Computed values

DFT-r2SCAN run on cubic RhGe32Si31 [P-43m] finished: shear modulus = 54 GPa, Young's modulus = 134 GPa
r2SCAN, against HSE06's band edges run on tetragonal zirconium silicate [I41/amd], interstitial O (O_i) finished: position of the defect's donor level below E_CBM = 5.48 eV, acceptor CTL w.r.t. VBM = 3.08 eV, distance of the deepest charge transition level from the closer band edge = 3.08 eV